First-principles data

Compound; System; Theory; Remark; Result
TaCl5 on beta-Si3N4 (0001) having 6.0 NH2/nm² plus 6.0 NH/nm²; coverage 0.67 per nm², intact; HSE06-D3//r2SCAN+rVV10; "not checked against measurements; a bond of the surface opens"; adsorption energy (negative if bound) -1.94 eV
SiOCH, modeled as methylated amorphous SiO2 with 2.8 Si-CH3 and 1.4 OH per nm²; "reaction [C7H5O2]* + Ru(tmm)(CO)3 → [C7H5O2]Ru(tmm)(CO)2* + CO (Ru(tmm)(CO)3 = tricarbonyl(trimethylenemethane)ruthenium) at a full inhibitor layer of benzoic acid (bound by PhCOOH + OH* → C7H5O2* + H2O; 0.7 per nm²), 1.45 nm² cell"; HSE06-D3(BJ)//r2SCAN+rVV10; "not checked against measurements; one patch of a glass that a learned potential made; the slab may have a lower form"; "reaction energy (from the separated reactants to the adsorbed products) 0.94 eV; reaction energy (from the separated reactants to the separated products) 0.95 eV"
6-atom Nb cluster on single-layer hexagonal BN; lowest form found, unreacted with the surface; rev-vdW-DF2; the same calculation in r2SCAN+rVV10 missed its lab check; "binding energy per atom against isolated adatoms (positive if bound) 3.66 eV; energy to detach one atom as an isolated adatom 4.45 eV; energy per atom relative to the bulk metal 2.63 eV; energy to split into adsorbed clusters of 4 and 2 atoms 4.71 eV; energy to split into adsorbed clusters of 3 and 3 atoms 2.99 eV"
Ta(CH3)2Cl2* → Ta(CH3)Cl2* + CH3* on Si-terminated TaSi2(10-12); -; optB88-vdW//rev-vdW-DF2; "this method puts whole depositions too far uphill; the surface itself rearranges"; reaction energy (each species adsorbed separately) -1.23 eV
NH3 adsorbed on GaN(0001), with OH on three in four of the top Ga atoms and H2O on the rest; coverage 0.95 per nm², intact; r2SCAN+rVV10; "not checked against measurements; the slab has an unscreened polarization field; the surface is metastable, as it has a lower form; at best metastable, as a reacted form is lower in r2SCAN+rVV10"; adsorption energy (negative if bound) -0.60 eV
amorphous Al2O3 with 7.2 OH/nm²; "reaction O-H* + MoCl5 → O-MoCl4* + HCl at a full inhibitor layer of (dimethylamino)trimethylsilane (bound by SiMe3(NMe2) + H* → SiC3H9* + C2H7N; 2.7 per nm²), less one molecule per cell,, 1.11 nm² cell"; rev-vdW-DF2//r2SCAN+rVV10; "not checked against measurements; one patch of a glass that a learned potential made; the slab has a lower form"; "transition-state energy (relative to the separated reactants) -1.22 eV; activation barrier (from the adsorbed state) 0.00 eV; shift of the transition-state energy by the inhibitor (inhibited less uninhibited surface, each at its best site) -0.21 eV; reaction energy (from the separated reactants to the adsorbed products) -1.71 eV; reaction energy (from the separated reactants to the separated products) -1.29 eV"
bond scission in adsorbed SiHOC(CH3)(CHC(CH3)(O)) yielding the adsorbates SiOC(CH3)(CHC(CH3)(O)) and H on the Si-terminated (011) facet of PtSi (cell edges b < a < c); -; r2SCAN+rVV10//rev-vdW-DF2; not checked against measurements; reaction energy (each species adsorbed separately) -0.07 eV
bixbyite yttrium oxide; N-on-O substitution, charge -1, atom: Y with 1 N at 2.23 Å and 5 O at 2.26 to 2.38 Å, 2.2 Å from the defect; HSE06 ΔSCF on r2SCAN geometries; such values missed their lab check, which had only other elements; "core-level Y 3d binding-energy shift (relative to the same site in the perfect crystal) -0.94 eV; core-level Y 3d binding-energy shift (relative to the mean over Y's sites in the perfect crystal) -0.97 eV"